- ZrRuFeSn (#216): PBEsol lowest optical phonon frequency at Γ (imaginary shown as negative) 195.2 cm⁻¹
- Y<sub>5</sub>S<sub>6</sub> (#12): PBEsol lowest optical phonon frequency at Γ (imaginary shown as negative) 117.6 cm⁻¹
- ScZrRuAg (#99): PET-OMat-S (machine-learned potential) lowest optical phonon frequency at Γ (imaginary shown as negative) 93.59 cm⁻¹
- Ba<sub>6</sub>Pd<sub>2</sub>Zn (#162): PBEsol lowest optical phonon frequency at Γ (imaginary shown as negative) 40.34 cm⁻¹